DFT results

Q: What does r2SCAN give for Ni3ScC [Pm-3m]?
A: The electron occupation of the 3d subshell per scandium atom is 1.8, the normalized first moment of the occupied Sc 3d projected density of states about EF is -2.95 eV, the electron occupation of the 3d subshell per nickel atom is 8.8, the normalized first moment of the occupied Ni 3d projected density of states about EF is -2.37 eV, the electron occupation of the 2p subshell per carbon atom is 3.7 and the normalized first moment of the occupied C 2p projected density of states about EF is -5.52 eV.

Q: What does r2SCAN give for Ga3IrSc3 [C2/m]?
A: The electron occupation of the 3d subshell per scandium atom is 1.7, the normalized first moment of the occupied Sc 3d projected density of states about EF is -1.71 eV, the electron occupation of the 5d subshell per iridium atom is 8.1, the normalized first moment of the occupied Ir 5d projected density of states about EF is -2.79 eV, the electron occupation of the 4s subshell per gallium atom is 1.2 and the normalized first moment of the occupied Ga 4s projected density of states about EF is -6.59 eV.

Task: estimate the r2SCAN result for TlIn2F7 [Cmmm].
Answer: electron occupation of the 5p subshell per indium atom 0.5, centre of gravity of the occupied In 5p states with respect to the top of the valence band -3.73 eV, electron occupation of the 2p subshell per fluorine atom 5.6 and centre of gravity of the occupied F 2p states with respect to the top of the valence band -2.64 eV

Task: estimate the r2SCAN result for Ni6GeSe2 [I4mm].
Answer: electron occupation of the 3d subshell per nickel atom 8.9, normalized first moment of the occupied Ni 3d projected density of states about EF -2.10 eV, electron occupation of the 4s subshell per germanium atom 1.5, normalized first moment of the occupied Ge 4s projected density of states about EF -10.27 eV, electron occupation of the 4p subshell per germanium atom 3.1 and normalized first moment of the occupied Ge 4p projected density of states about EF -5.08 eV